Crystal	System	Theory	net atoms-in-molecules (AIM) charge of the adsorbate [e]	Adsorption-induced work function change [eV]	Maximum harmonic vibrational wavenumber of the adsorbate [cm-1]
CH₃ on the (101̄5) face of ruthenium precovered by N,N′-dimethylacetamidinate at 2.4 per nm²	1.69 nm² cell, Me-amd: N,N'-dimethylacetamidinate	rev-vdW-DF2	-0.35	-0.09	2759